Simulation summary

formula	symmetry	method	remark	calculated band gap [eV]
Al4 Ho3 Zr2	P63/mcm	r2SCAN	4f levels left out	0.00